Calculated properties

Formula  System  Method  Remark  Result
regular Si-O bond near the interface of SiO₂ on Ge(001)  1.8 Å into the amorphous SiO2 from interface 1, total charge 0, reaction: Si-O + H2 → Si-H + H-O  RPBE  one path at one site in one model; may include a change elsewhere in the stack; not checked against measurements  forward barrier 2.40 eV; reverse barrier 1.15 eV; reaction energy (final less initial state) 1.26 eV
V_Si near the Al₂O₃/4H-SiC(0001) interface  in 4H-SiC at a depth of 4.0 Å from its C-face (000-1) interface with Al₂O₃ (no. 2), 4 C in the site's first shell  TASK  one site in one model; the defect moves or rebonds away from this site; includes a wider rearrangement of the stack; involves a charge that breaks a bond of the interface's own; not converged with the cell's size; a broken-symmetry spin state; the same calculation in HSE06 missed its lab check  effective correlation energy U (charge -1) -2.13 eV; effective correlation energy U (charge -2) 2.97 eV
Ge-substituted Pca2₁ Hf₀.₇₅Zr₀.₂₅O₂, 6.25% of cation sites  zero pressure, one Hf₂₃Zr₇Ge₂O₆₄ SQS  DFT-LDA  not checked against measurements  lattice constant a 5.207 Å; lattice constant b 4.967 Å; lattice constant c 4.995 Å
F diffusion away from the bulk at the Si-terminated IrSi(011) surface  cell axes with b < a < c, 1.3 F/nm², from the most stable site within the top 2.15 Å out to the most stable site on the surface  BEEF-vdW + harmonic transition-state theory on rescaled rev-vdW-DF2 geometries and vibrations  not checked against measurements; a host atom moved far off its site; the saddle leads to a state with a displaced host atom  log10 of the rate constant in s⁻¹ (200 °C) -2.5; log10 of the rate constant in s⁻¹ (300 °C) 0.2; log10 of the rate constant in s⁻¹ (400 °C) 2.0